Calculated properties

Calculations on tetragonal HfO2:Ca,Nb (P42/nmc, 3.12% Ca and 6.25% Nb relative to all cations) (fully relaxed, single Hf29Nb2CaO64 SQS) with r²SCAN+rVV10 (remark: this method missed its lab check; the tetragonal cell is distorted, and is tetragonal only on average) yield a one third of the trace of the static dielectric tensor at fixed strain of 28.5, a smallest eigenvalue of the static ε_r tensor at zero strain change of 22.4, a second-largest principal static permittivity at constant strain of 30.5 and a largest eigenvalue of the static dielectric tensor at fixed strain of 32.7.

With r2SCAN meta-GGA, we obtain for decohesion at a (111) layer of copper atoms substituting for aluminum in cubic Al in Fm-3m (1 Cu per 4 primitive in-plane unit cells (planar density 3.63 × 10¹⁴ cm⁻²), electrically neutral cell, fracture plane between layers initially 2.30 Å apart) a tensile stress across the cleavage plane when rigidly opened by 0.25 Å of 11.6 GPa, a tensile stress across the cleavage plane when rigidly opened by 0.45 Å of 14.4 GPa, a tensile stress across the cleavage plane when rigidly opened by 0.5 Å of 14.5 GPa, a tensile stress across the cleavage plane when rigidly opened by 0.65 Å of 13.8 GPa, a tensile stress across the cleavage plane when rigidly opened by 0.9 Å of 11.1 GPa and a tensile stress across the cleavage plane when rigidly opened by 1.4 Å of 6.18 GPa.

With DD-PBE0, we obtain for the +2 charge state of a peroxide created by self-trapping of holes in a-In-Ga-O (In-to-Ga ratio of 3 to 1) (average over VBM sites, E_F at the CBM, referenced to the pristine film) (remark: a learned potential made the glass; not checked against measurements, and a related check on crystals missed) a defect formation energy, q = +2 of 2.97 eV.

With r²SCAN+rVV10, we obtain for the reaction O-H* + AlCl3 → O-AlCl2* + HCl (first ligand exchange) on hydroxylated monoclinic HfO2(-111), with 2.3 terminal OH and 2.3 bridging OH per nm² (lateral cell size 1.31 nm²) (remark: other bonds change too) a position of the slab's highest filled level on the vacuum scale following the reaction and release of any volatile product of -7.28 eV, a slab LUMO energy relative to vacuum after the reaction step (any gaseous product removed) of -2.43 eV and a reaction-induced change in the cell's outward surface dipole, with any gaseous byproduct removed, relative to the surface before the step of -0.18 e Å.

Calculations on a single Cu adatom on Mo(110) with Pt in a quarter of its top layer with DFT (PBEsol) (remark: the same calculation in r2SCAN+rVV10 missed its lab check on metal adatoms; the added element's arrangement is assumed) yield an adsorption energy referenced to the isolated gas-phase atom (negative if bound) of -3.746 eV.

With HSE06 at r²SCAN's lattice, we obtain for Ge on Si's site next to interstitial N in diamond cubic Si in Fd-3m (charge +1, Cs symmetry, local vibrational mode: the highest of 2, mainly a stretch of Si-N) a harmonic mode frequency ω (64-site supercell, Brillouin zone sampled at one point) of 898 cm-1.

Calculations on a Si dangling bond back-bonded to three Si atoms near the HfO2/Si(001) interface (0.7 Å into the Si from interface 2, the lower (001) face of Si against HfO2, total charge 0, reaction: Si• + HCl → Si-Cl + H) with r2SCAN meta-GGA (remark: one path at one site in one model; the released atom ends up bonded, not free; the products have a lower arrangement; not checked against measurements) yield an activation energy of the reverse reaction of 1.09 eV and an energy of reaction (final minus initial state) of -1.05 eV.

Calculations on the gas-phase dissociative electron attachment e⁻ + SbCl2(OEt) → SbCl2 + OEt⁻ with r²SCAN-D4//ωB97X-D3(BJ) (remark: not checked against measurements) yield a thermodynamic threshold (T = 0 K) of 1.42 eV.